Calculated properties

| compound | symmetry | system | method | remark | result |
|---|---|---|---|---|---|
| clean Si(111)-2×2 with adatoms | - | band of the antisymmetric deformation of GeH3 bonded to Si (2 modes per cell) at the reacting site after the step GeH4(g) → GeH3* + H* (at an adatom and the nearest rest atom (bare Si and bare Si)), 1.5 nm² surface cell | DFT (PBEsol) | the product may have lower forms | harmonic vibrational frequency (intensity-weighted average) 842 cm^-1 |
| wurtzite Al0.67Sc0.33N doped with Ti (6.25% of cation sites), charge-compensated by cation vacancies (2.08% of cation sites) | - | stress-free, one Al28Sc16Ti3N48 SQS, most favourable unconstrained ferroelectric reversal path identified in a cell of 48 f.u. | r2SCAN meta-GGA | not checked against measurements | ferroelectric switching barrier 42.2 meV per formula unit |
| α-Al2O3 | R-3c | Si on Al's site next to interstitial H, in its lowest form at each charge | r2SCAN meta-GGA | not checked against measurements | ΔV_rel (q = -1, EF = EV) 10.1 Å³; relaxation volume ΔV_rel of the -1 charge state, Fermi energy at the conduction band edge 2.2 Å³ |
| bare β-Si3N4(0001) | - | etch step CH3Cl(g) → CH3 (on 1 N) + Cl (on 1 Si) (CH3Cl breaking its C-Cl bond), 1.50 nm² cell | r2SCAN+rVV10 | the surface is metastable, as it has a lower form | ZPE correction to Ea (from the adsorbed state) -0.03 eV; ΔZPE‡ (separated reactants → TS) 0.02 eV; ZPE contribution to the adsorption energy of the unreacted adsorbed state 0.06 eV; reaction ZPE change, ΔZPE_rxn (product minus separated reactants) 0.07 eV |
| a-HfO2 (6.7 OH/nm²) | - | reaction O-H* + Ru(EtCp)2 → O-Ru(EtCp)* + EtCpH (Ru(EtCp)2 = bis(ethylcyclopentadienyl)ruthenium) at a full inhibitor layer of 3-hexyne (bound by hexyne + H* → C6H11*; 2.5 per nm²), surface cell area 1.19 nm² | optB88-vdW//r2SCAN+rVV10 | not checked against measurements; one patch of a glass that a learned potential made | overall reaction energy, separated reactants to separated products 1.48 eV |
| the reaction C2H4* → 2 CH2* on Si-terminated C49-TiSi2(021) (axes a < c < b) | - | - | RPBE//rev-vdW-DF2 | not checked against measurements | ΔEr (each adsorbed species calculated separately) 0.10 eV |
| amorphous form of InGaZnO4 | - | Ga atom (bonded to 5 O; 3.82 Å from the defect) at interstitial H (charge -1; as H on metal; nearest metals Zn at 1.7 Å, In at 2.1 Å, Zn at 2.9 Å, Ga at 3.0 Å and In at 3.2 Å) | HSE06 on r2SCAN geometries | such values missed their lab check; a learned potential made the glass; usually not the lowest form at this charge; includes a lasting rearrangement of the glass | ⁷¹Ga quadrupolar coupling constant C_Q -7.1 MHz |
| amorphous form of In2O3 | - | O atom (bonded to 4 In at 2.13 to 2.34 Å), quenched sample no. 1, free of defects | r2SCAN meta-GGA | such values missed their lab check; a learned potential made the glass | ¹⁷O quadrupole coupling constant (C_Q) -2.07 MHz; asymmetry parameter η of the electric field gradient tensor 0.82 |
| GeF3-OGe(OH)3(aq) | - | reactant, before attack at the bond written as a dash | ωB97M-V/SMD//B3LYP-D4 | - | Ge-O Wiberg bond order (bond to the leaving group) 0.86; q_IAO(central Ge) 2.01 e; IAO partial charge of the leaving oxygen atom -0.92 e; orbital energy of the HOMO -11.816 eV; lowest unoccupied molecular orbital (LUMO) energy (state may be diffuse) -0.016 eV |
| amorphous In-Ga-Zn oxide (In:Ga:Zn = 10:1:1) | - | O atom (of a hydroxyl; neighbours In at 2.15 Å (which has 6 O), In at 2.27 Å (5 O), In at 2.48 Å (6 O); H at 0.969 Å; 0.97 Å from the defect) at interstitial H (charge -1; as a hydroxyl; nearest metals In at 2.6 Å, Ga at 2.7 Å, In at 2.7 Å, In at 2.7 Å and In at 2.8 Å) | LAK on r2SCAN geometries | such values missed their lab check; a learned potential made the glass; it may ionize in a larger cell; metals trap two of the electrons, and in HSE06 such forms are almost never as stable as charge +1 | ¹⁷O quadrupole coupling constant (C_Q) -6.32 MHz; asymmetry parameter η of the electric field gradient tensor 0.51 |
| SiH4(a) → SiH3(a) + H(a) on the Mo(110) surface with a preadsorbed chlorine density of 5.3 atoms/nm² | - | supercell area of 1.12 nm² | RPBE//rev-vdW-DF2 | the layer rearranges into a higher form than its reference, and a lower one may exist; the clean surface's value is doubtful | ΔΔE_TS (covered − clean, each vs. gas phase) 1.04 eV |
| bare (111)-oriented platinum surface | - | C atom (in C8H10O2Ru; bonded to 2 H, C and Ru; one of 2 alike) of the adsorbed product of the step Ru(dmbd)(CO)3 → Ru(dmbd)(CO)2* + CO* (dmbd = 2,3-dimethylbutadiene), adsorbed at an areal density of 0.94/nm² | r2SCAN+rVV10 | the program warned about the relaxation's electronic state; the product may have lower forms | length of the C–H bond 1.08 angstrom; d(C–C) 1.41 angstrom; length of the C–Ru bond 2.26 angstrom; vertical offset Δz from the highest non-H atom of the pre-adsorption surface 3.3 angstrom |
| gaseous LuH2 | - | name: lutetium dihydride | binary-encounter-Bethe (BEB) theory on Hartree-Fock orbitals with an ωB97M-V threshold | not checked against measurements; Hartree-Fock's electronic state may differ from DFT's | electron-impact ionization rate constant (Maxwellian EEDF, Te = 2 eV) 1e-15 m³/s; electron-impact ionization rate constant (Maxwellian EEDF, Te = 3 eV) 4.6e-15 m³/s; electron-impact ionization rate constant (Maxwellian EEDF, Te = 5 eV) 1.8e-14 m³/s; electron-impact ionization rate constant (Maxwellian EEDF, Te = 10 eV) 6.4e-14 m³/s |
| bond-switching model of amorphous SiO2 at normal density | - | one CO2 molecule, in the ring of 7 Si and 7 O forming one cell's limiting constriction, whose centre lies 2.42 Å from the nearest atom of the undistorted network, shortest contact 2.55 Å for C···O | PBE0-D3(BJ) on r2SCAN+rVV10 geometries | not checked against measurements; the glass is a bond-switching model | energy barrier for permeation from the gas phase to the highest saddle point on the most favourable path through the glass 0.75 eV; Ea for diffusion (highest transition state on the easiest route through the glass vs. the most stable site) 1.16 eV |
| amorphous Ga2O3 | - | Ga atom (bonded to 6 O; 3.52 Å from the defect) at interstitial H (charge +1; as a hydroxyl; nearest metals Ga at 2.3 Å, Ga at 2.4 Å, Ga at 2.4 Å, Ga at 2.8 Å and Ga at 3.0 Å) | HSE06 on r2SCAN geometries | such values missed their lab check; a learned potential made the glass | ⁷¹Ga quadrupolar coupling constant C_Q -13.5 MHz |
| zinc blende gallium monoarsenide | - | Ga on the As site, spin-1/2 defect with charge -1 in a roughly C_3v configuration | DD-PBE0 on HSE06 geometries | - | total spin population on the As atoms 0.42 electrons; total spin population on the Ga atoms 0.58 electrons |